(101) surface of α-cristobalite SiO2 with 4.9 Q³ silanols/nm², band of the antisymmetric Si-C stretch of CH3 bonded to Si (mixed with the skeletal bend at Si bonded to two C, Cl and O; rock of CH3 bonded to Si; one mode per cell) at the reacting site after the step O-H* + SiMe3Cl → O-SiMe2Cl* + CH4, slab model with a cell area of 1.6 nm² | r²SCAN+rVV10 (remark: not checked against measurements; the product may have lower forms) | infrared intensity I_⊥ (per cell, field perpendicular to the surface plane) 1.9 km/mol
Si(110) covered with hydrogen except at the reacting site, band of the bend of SiH bonded to Ge and two Si (2 modes per cell) at the reacting site after the step SiH2Cl* → SiH* + HCl(g) (at two bonded surface atoms (Ge-SiH2Cl and Ge-H)), slab model with a cell area of 1.3 nm² | r²SCAN+rVV10 (remark: not checked against measurements; the product may have lower forms) | infrared intensity I_⊥ (per cell, field perpendicular to the surface plane) 0.9 km/mol
β-Si3N4(0001) with 6.0 NH2/nm² and 6.0 NH/nm², band of the symmetric N-H stretch of weakly hydrogen-bonded NH2 bonded to Si (2 modes per cell) at the reacting site after the step N-H* + HfBr4 → N-HfBr3* + HBr, slab model with a cell area of 1.5 nm² | DFT (PBEsol) (remark: not checked against measurements; the product may have lower forms) | infrared intensity I_⊥ (per cell, field perpendicular to the surface plane) 32 km/mol
hydroxylated α-Al2O3(0001), with 15.3 bridging OH per nm², band of the antisymmetric Mo-O stretch of O bonded to two Al and Mo (mixed with the skeletal bend at Al bonded to six O; 2 modes per cell) at the reacting site after the step O-H* + (O)2MoF4* → (O)3MoF3* + HF (earlier: MoF6 binds at O-H and loses F as HF, then the grafted group loses F as HF to another O-H), 1.4 nm² cell | DFT (PBEsol) (remark: not checked against measurements; the product may have lower forms; less sure, as it couples to atoms that were held; rough, from few k-points) | I_IR per cell (in-plane, x + y) 2300 km/mol